First-principles data

HfO2 (space group Pca21) by GW (G0W0@PBE) => calculated widest gap in the density of states around E$_F$ 5.881 eV, calculated gap between the highest occupied and lowest unoccupied levels 5.881 eV [experiment: HfO2 (monoclinic, P21/c): band gap = 6.0 eV (approximate)]
orthorhombic BiF$_3$(010) slab, d$_{slab}$ = 7.2 Å by HSE06@PBE => calculated lowest direct band-gap energy E$_{dir}$ 5.972 eV
4H-SiC(10-10) slab, H-passivated thin film, t = 10.7 Å by PBE+D4 => E$_{vac}$ − E$_{CBM}$ 2.21 eV
orthorhombic TiSi$_3$O$_8$ (space group Immm, No. 71) by DFT-PBEsol => volume per atom 8.5 A^3/atom